Computed values

rhombohedral GaAl3P2As2 (R3m); PBEsol+D3; formation energy -0.5 eV/atom